Calculated properties

When ordered Si0.5Ge0.5O2 [Pnc2] is calculated with r2SCAN, the mixing energy relative to GeO2 and SiO2 in the Pbcn structure is 21.18 meV atom⁻¹.